DFT results

| crystal | space group | functional | shear modulus [GPa] | Young's modulus [GPa] |
|---|---|---|---|---|
| Nb3 P2 | Pnma, no. 62 | r2SCAN | 93 | 242 |